formula; space group; functional; calculated bandgap energy [eV]
HfTiMo2S4Te4; P3m1; DFT (LDA); 0.0